{"compound": "Ge(111) with a full monolayer of H, one bound to each top Ge atom", "system": "Cl atom (in ClMoO2; bonded to Mo) of the adsorbed product of the step Ge-H* + MoO2Cl2 → Ge-MoO2Cl* + HCl, at a coverage of 0.80/nm²", "method": "r2SCAN ΔSCF on r2SCAN+rVV10 geometries", "remark": "not checked against measurements; the product may have lower forms; less sure, as electrons probably drifted into a level that the hole pulls down", "core-level Cl 2p3/2 binding-energy shift (relative to Cl bonded to Mo in gaseous MoO2Cl2) [eV]": -2.54, "final-state (screening) part of the Cl 2p3/2 shift (relative to Cl bonded to Mo in gaseous MoO2Cl2) [eV]": -1.88}